First-principles data

[transition-state theory on rev-vdW-DF2//r2SCAN+rVV10] methylated amorphous SiO2 as a model for SiOCH, with 2.8 Si–CH3 nm⁻² and 1.4 OH nm⁻², reaction O-H* + Al(iBu)3 → O-Al(iBu)2* + isobutane (Al(iBu)3 = triisobutylaluminium), 1.45 nm² supercell, gas pressure 10 Pa (remark: this method missed its lab check on sticking probabilities; crowded by its periodic images; one patch of a glass that a learned potential made; the slab may have a lower form): activation energy for reaction out of the adsorbed state from the Arrhenius equation at 250 °C = 0.18 eV, log10 of the rate constant from the adsorbed state in s⁻¹ at 250 °C = 11.3